Calculated properties

Ir (fcc) sigma-7 (321)[-111] symmetric tilt grain boundary with Cl solute, areal solute density 1/0.83 nm⁻²
functional: r²SCAN
remark: not checked against measurements
free-surface segregation energy from a substitutional site in bulk Ir (negative if bound) (solute left where the cleavage finds it): -5.98 eV